DFT results

Formula, System, Theory, Remark, Result
"Si(111), with one H on each top Si atom", "etch step (*Si)SiH2(OH) + H(g) → *Si• + SiH3(OH)(g) (H• breaking the last Si-Si back bond), 1.15 nm² cell", r2SCAN+rVV10, this method missed its lab check on barriers; no saddle was found; semilocal DFT tends to lower or remove radicals' barriers, activation energy relative to the start of the reaction path 0.00 eV
non-crystalline SiO₂ with 4.1 surface OH per nm², "reaction O-H* + (O)2MoCl3* → (O)3MoCl2* + HCl (later ligand exchange; following O-H* + MoCl5 → O-MoCl4* + HCl and then O-H* + O-MoCl4* → (O)2MoCl3* + HCl; the grafted Mo is bonded to two O of the surface), 1.45 nm² supercell", HSE06-D3(BJ)//r2SCAN+rVV10 with a ωB97M-V cluster correction, r2SCAN+rVV10 missed its lab check on barriers; one patch of a glass that a learned potential made, "ΔE‡ 1.03 eV; reverse activation energy from the adsorbed products 0.12 eV; overall reaction barrier, maximum energy rise from any state to a subsequent state, including product desorption 1.03 eV"